rev-vdW-DF2 gives the band of the Hf-O stretch of O bonded to C and Hf (mixed with the skeletal bend at O bonded to C and Hf; rock of CH3 bonded to C; the higher in wavenumber of 2 such; one mode per cell) at the reacting site after the step O-H* + Hf(OEt)4 → O-Hf(OEt)3* + EtOH on Q³ α-cristobalite SiO2(101) surface (4.9 SiOH nm⁻²) (in-plane cell area of 1.6 nm²) (remark: such values missed their lab check in r2SCAN+rVV10; the product may have lower forms) a harmonic vibrational wavenumber ν̃ of 536 cm⁻¹.
r²SCAN+rVV10 predicts that NF3 adsorbed on the clean β-Si3N4(0001) surface (adsorbed without dissociation, 0.67/nm²) (remark: the surface is metastable, as it has a lower form; at best metastable, as a reacted form is lower in r2SCAN+rVV10) has a Bader charge on the adsorbate (net, positive for electron loss) of -0.01 e and an adsorption-induced change in vacuum level, ΔE_vac of -0.38 eV.
r²SCAN ΔSCF on r²SCAN+rVV10 geometries predicts that an I atom (in I3Ti; bonded to Ti, and to W of the surface) of reacted TiI4 (split into I3Ti (on W) and I (on W)) on pristine W(110) (adsorbate coverage of 0.88 per nm²) (remark: not checked against measurements; other products may be lower) has a core-level I 3d5/2 binding-energy shift (relative to I bonded to Ti in gaseous titanium tetraiodide, after adding the adsorbate-free surface's work function) of -1.44 eV, an initial-state part of the I 3d5/2 shift (relative to I bonded to Ti in gaseous titanium tetraiodide, after adding the adsorbate-free surface's work function) of 0.64 eV and a final-state (screening) part of the I 3d5/2 shift (relative to I bonded to Ti in gaseous titanium tetraiodide, after adding the adsorbate-free surface's work function) of -2.08 eV.
DFT-r2SCAN predicts that an added Lu atom in Al2Lu [Fd-3m, no. 227] (on an Al site, having kicked out the Al atom) has a point-defect relaxation volume from a 192-site supercell calculation of 42.0 Å^3 and a distance from the point-defect atom to the closest aluminum atom of 2.85 angstrom.
DFT-r2SCAN gives Os on Zr's site in ZrC [Fm-3m] a QTAIM atomic charge q(Os) of 0.77 e, an Os magnetic moment of 0.41 Bohr magnetons, a trace of the relaxation volume tensor of -8.1 Å^3 and a shortest Os-C interatomic distance of 2.29 angstrom.
rev-vdW-DF2 predicts that the reaction TaCp(NH)(CO)* → TaCp(NH)* + CO* on N-terminated ε-TaN(10-11) has a transition-state Ta–C bond length for the bond being broken of 3.34 angstrom, a rigid-slab imaginary frequency at the first-order saddle point, given as a positive number of 188 cm⁻¹, a q_Bader(ads) at the TS of -0.86 e and a zero-point vibrational energy correction to the forward reaction barrier of -0.06 eV.
r²SCAN on HSE06 geometries predicts that Zn on Al's site next to a vacancy of Al in α-Al2O3 [R-3c] (charge -1, spin 3/2, about C1 symmetry, nucleus: O with 4 Al at 1.86 to 2.07 Å, 4.86 Å from the atom with the most spin) (remark: the ground state is unsure) has an electric quadrupole interaction constant eQV_zz/h of O-17 of 3.27 MHz and a N↑ − N↓ in the atom's Voronoi cell of 0.144 electrons.
rev-vdW-DF2 gives an ordered monolayer of C6H6O (R-OH → RO* + H*, R = phenyl, H* on a surface anion) on bare tetragonal SrTiO3(001), SrO-ended (molecules packed at 3.3 per nm², 1 to a cell) (remark: this kind of calculation missed its lab check) a ML thickness (top atom of uncoated substrate to top atom of film, leaving out H) of 4.5 angstrom.